Simulation summary

Within DFT-r2SCAN, ZrMnSi2(103) surface (Immm) is found to have a surface energy of 1.83 J/m2.

Within DFT-r2SCAN, the (201) surface of Ti5Si4 (P41212) is found to have a surface energy of 2.16 J/m2.

Mg2CdS3 (Cmc21) was studied in G0W0 from r2SCAN (with r2SCAN's spin-orbit coupling added), where its calculated least direct gap by G0W0 with spin-orbit coupling equals 4.43 eV and its calculated excess of the least direct gap over the band gap by G0W0 with spin-orbit coupling equals 0.00 eV.

Zn2(PO4)(OH) (P-1) was studied in DFT-r2SCAN, where its lattice thermal conductivity in its best direction at 300 K by the Boltzmann equation in r2SCAN equals 4.41 W/(m K).

Ba2MnZn2Sb2O2 (I4/mmm) was studied in DFT-r2SCAN, where its density equals 6.27 g/cm³, its energy above competing phases equals 33 meV/atom, its cohesive energy equals 3.76 eV/atom and its states at Fermi level equals 0.04 per eV per atom.

Within r2SCAN+D4, HfS3 (P21/m) is found to have a bulk modulus of 41 GPa.

In4AsTe3 (I4/mmm) was studied in r2SCAN+rVV10, where its bulk modulus equals 55 GPa.

Within Boltzmann equation in r2SCAN+rVV10, with Ca's mass set to 87.6, CaGaGeH (P3m1) (temperature: 300, grain: 20, mass of: Ca, mass: 87.6) is found to have a mean lattice thermal conductivity in grains of 20 nm at 300 K by the Boltzmann equation in r2SCAN, with one element's mass changed of 3.27 W/(m K).

GeBr2F2 (C2/c) was studied in r2SCAN+rVV10, where its volume equals 24.0 Å³/atom.

Within DFT-r2SCAN, the (001) surface of BaSr2Ag4 (Immm) is found to have a surface energy of 0.43 J/m2.

stillwellite-type PbBPO5(10-10) surface was studied in DFT-r2SCAN, where its surface energy equals 0.46 J/m2.

ordered AgGa0.5Al0.5Te2 (I-4) was studied in DD-RSH-CAM with spin-orbit coupling, where its calculated band gap equals 1.71 eV.

K2S2 (P-62m) was studied in r2SCAN+rVV10, where its net moment equals 0.00 μB/atom.

Within DFT-r2SCAN, Cd6SnO8(100) surface (Fm-3m) is found to have a surface energy of 0.81 J/m2.

Within DFT-r2SCAN, Sc3SnO (P4/mbm) is found to have a density of 5.07 g/cm³, an energy above competing phases of 62 meV/atom, a cohesive energy of 5.25 eV/atom and a states at Fermi level of 0.61 per eV per atom.

Within Meep, on r2SCAN+U with the gap of HSE06, AgFeV2O7 (P-1) is found to have a wire-grid extinction ratio at 365 nm of 2.8 dB and a wire-grid transmittance at 365 nm of 91 %.